With HSE06, we obtain for Y2Sc6N (Fm-3m) (remark: doubtful: it includes the strain energy of another functional's geometry) a formation energy from the elements of -0.28 eV per atom.
With PET-OMAD-S (machine-learned potential), we obtain for MoZr3C2N2 (P-6m2) a C44 of 133.1 GPa, a Hill-averaged Poisson ratio of 0.251, a polycrystalline P-wave velocity of 7.635 km/s, a transverse wave speed c_T in a polycrystalline solid of 4.404 km/s and a Debye temperature (elastic) of 646.2 K.